{"formula": "wurtzite InN", "sg": "P63mc", "case": "Nb substituting for In, 1 in 18", "xc": "PBEsol", "ΔE_sub [eV]": -1.46}
{"formula": "Ti₅Co₆Cu", "sg": "No. 71", "case": "(001) surface plane, 12.1-Å-thick slab", "xc": "PBEsol", "work function Φ [eV]": 4.52}
{"formula": "Ba₃Sb₂O", "sg": "No. 55", "case": "Si-for-Sb substitution (Si_Sb) (site 1 of 2), 1 in every 16 substituted", "xc": "r2SCAN", "remark": "doubtful: the k-mesh, or the interpolation on it, may be too coarse", "computed largest spacing between adjacent energy levels near the Fermi level [eV]": 0.279, "computed gap between the highest occupied and lowest unoccupied levels [eV]": 0.000}
{"formula": "Au3Sn2Ge2", "sg": "C2/m", "case": "(001) surface, 12.5 Å film", "xc": "r2SCAN+SOC", "computed E_gap [eV]": 0.00}